DFT results

tetragonal bismuthyl iodide (P4/nmm); GW (G0W0 from PBE); calculated minimum direct band gap 2.671 eV [lab value: smallest direct gap 1.94 eV (298 K, optical absorption)]
cubic barium difluoride (Fm3̄m); revPBE; lowest q = 0 optical phonon frequency ν_opt (minus sign if imaginary) 150.6 cm⁻¹